crystal & case & method & remark & segregation energy from the sixth atomic layer to the second atomic layer (negative if favourable) [eV] & segregation energy from the sixth atomic layer to the fourth atomic layer (negative if favourable) [eV] \\
\hline
H-terminated 4H-SiC(000-1) & neutral Ge atom on Si's site, 0.98 nm² surface cell & RPBE//r2SCAN+rVV10 & r2SCAN+rVV10 missed its lab check & -0.04 & 0.02 \\